DFT results

crystal  space group  functional  magnetic moment [μB/atom]
BaBiSe  No. 129  DFT-PBE  0.00